Computed values

At the r²SCAN level, Na3InP2 (space group Ibam) shows a frequency of the lowest Γ-point optical mode (negative values denote imaginary frequencies) of -29.42 cm-1, a mean clamped-ion dielectric constant of 6.632 and a long-wavelength index of refraction (isotropic average) of 2.575.